We ran scalar-relativistic LDA on an isolated pair of neutral Tc and Re atoms (lowest electronic state found, head-on collision, by centre-of-mass energy) (remark: not checked against measurements; lacks spin-orbit coupling, which matters here) and found that its minimum internuclear distance at a collision energy of 1 eV is 1.601 Å, its minimum internuclear distance at a collision energy of 3 eV is 1.566 Å, its minimum internuclear distance at a collision energy of 10 eV is 1.482 Å, its minimum internuclear distance at a collision energy of 30 eV is 1.347 Å and its minimum internuclear distance at a collision energy of 100 eV is 1.146 Å.